DFT results

- tetragonal Hf2Ga (I4/mmm): DFT (PBEsol) orientation-averaged ρλ product 15.51 10⁻¹⁶ Ω m², in-plane ρ0 × λ (⊥ c) 11.94 10⁻¹⁶ Ω m², ρλ along the c-axis 38.49 10⁻¹⁶ Ω m², νH 0.329, polycrystalline longitudinal sound velocity 3.915 km/s, transverse acoustic velocity vT in polycrystalline form 1.975 km/s
- TaNi (P4/mmm), on the lattice of TaPd: DFT (PBEsol) orientation-averaged ρλ product 7.022 10⁻¹⁶ Ω m², in-plane ρ0 × λ (⊥ c) 6.566 10⁻¹⁶ Ω m², ρλ along the c-axis 8.156 10⁻¹⁶ Ω m²
- hexagonal CuAg (P-6m2): DFT (PBEsol) orientation-averaged ρλ product 7.804 10⁻¹⁶ Ω m², in-plane ρ0 × λ (⊥ c) 7.598 10⁻¹⁶ Ω m², ρλ along the c-axis 8.251 10⁻¹⁶ Ω m², νH 0.360, polycrystalline longitudinal sound velocity 4.383 km/s, transverse acoustic velocity vT in polycrystalline form 2.052 km/s
- trigonal Mo2Zn (P-3m1): DFT (PBEsol) orientation-averaged ρλ product 12.45 10⁻¹⁶ Ω m², in-plane ρ0 × λ (⊥ c) 11.42 10⁻¹⁶ Ω m², ρλ along the c-axis 15.19 10⁻¹⁶ Ω m², νH 0.356, polycrystalline longitudinal sound velocity 5.689 km/s, transverse acoustic velocity vT in polycrystalline form 2.689 km/s